Calculated properties

Calculations on As substituting for P (site 1 of 2) in Al3P2Sb (P3m1) (1 in 18) with HSE06 yield a calculated widest gap near the Fermi level of 0.969 eV and a calculated gap between filled and empty levels of 0.969 eV. Calculations on V substituting for Ir (site 2 of 2) in TaIr (Pmma) (8.33% V) with vdW-DF-cx yield a density of states within about 0.4 eV of the Fermi level of 0.761 states/eV per atom.